Within rev-vdW-DF2, caesium auride [Pm-3m] (at 2 GPa) is found to have a hole mass (harmonic mean over directions) of 0.122 m_e.
Within GLLB-SC, an atomically thin sheet of ScGeBiTe4 (+1.5% equibiaxial in-plane strain) is found to have a hole mass (harmonic mean over directions) of 0.601 m_e.